1. ordered K0.25Na0.5Li0.25Br (Cmcm, #63): r2SCAN+rVV10 energy above hull (E_hull) 17 meV atom⁻¹, cohesive energy 3.15 eV atom⁻¹, volumetric mass density 3.13 g/cm^3
2. Sn2AgKCl6 (P1, #1): r2SCAN+rVV10 number of 3p electrons per potassium atom in filled states 6.0, barycentre of the filled part of the K 3p band referenced to the valence band edge Ev -12.74 eV, number of 4d electrons per silver atom in filled states 9.9, barycentre of the filled part of the Ag 4d band referenced to the valence band edge Ev -1.91 eV, number of 5s electrons per tin atom in filled states 1.9, barycentre of the filled part of the Sn 5s band referenced to the valence band edge Ev -4.60 eV
3. IrHfK2O6 (Fm-3m, #225): r²SCAN minimum Ir–O interatomic distance 1.92 Å, minimum Hf–O interatomic distance 2.07 Å, minimum K–O interatomic distance 2.82 Å
4. Co16Y4B3C (P-6m2, #187): r²SCAN V/N 12.2 A^3/atom
5. Bi2InRb3 (Ibam, #72): r2SCAN+rVV10 average QTAIM charge of Rb 0.72 e, average QTAIM charge of In 0.28 e, average QTAIM charge of Bi -1.22 e
6. EuCs2Br2Cl2 (I4/mmm, #139): r2SCAN+rVV10 minimum Eu–Cl interatomic distance 2.77 Å, minimum Eu–Br interatomic distance 2.98 Å, minimum Cs–Br interatomic distance 3.54 Å
7. Cu2AsS3 (Cmc21): r²SCAN Cu-3d N(EF) per eV per Cu atom 0.60, As-4s N(EF) per eV per As atom 0.088, As-4p N(EF) per eV per As atom 0.12, S-3p N(EF) per eV per S atom 0.60
8. BiY3Se2 (P-3m1, #164): r2SCAN+rVV10 (remark: metallic, and in good metals electrons carry most of the heat) electronic part of the thermal conductivity (WF law, r2SCAN, 300 K) 13 W/m-K, B/G 1.97, longitudinal sound velocity 4.36 km s⁻¹, transverse acoustic velocity 2.40 km s⁻¹, average sound speed v_avg 2.67 km s⁻¹, Debye temperature 269 K, κL,min 0.58 W/m-K